Formula  Symmetry  System  Theory  Remark  Result
InGaZnO4  P2/m  complex of a nitrogen dopant on an oxygen site and antisite zinc on the gallium sublattice, cation-ordered model, O sublattice site surrounded by 2 Ga + 2 Zn at 1.99 Å on average, spin moment 2 μB at charge 0 and 1 μB at charge -1, higher-energy local minimum at charge -1  HISS + one-dimensional multiphonon theory with HSE06 coupling  one charge is never the lowest (negative U); the pair isn't bound at some charges; other routes probably dominate; depends on where the coupling is taken; such values missed their lab check badly, and real capture can be far faster  direct MPE electron capture cross section at 300 K (initial charge 0) 4.7e-21 cm²
4H-SiC  -  complex of a germanium dopant on a silicon site and interstitial hydrogen, quasi-cubic Si site, spin moment 1 μB in charge state 0 and 0 μB in charge state -1  HSE06 + one-dimensional multiphonon theory  one charge is never the lowest (negative U); the pair isn't bound at some charges; other routes probably dominate; such values missed their lab check badly, and real capture can be far faster  σp (direct multiphonon, 300 K, q = -1) 1.3e-17 cm²; σp (direct multiphonon, 150 K, q = -1) 2.1e-17 cm²; σp (direct multiphonon, 450 K, q = -1) 1.1e-17 cm²; Cp (300 K, direct multiphonon capture, defect charge q = -1 before capture) 1.1e-10 cm³/s; thermal activation energy of σp near 300 K, hole capture by the defect in charge state -1 -0.01 eV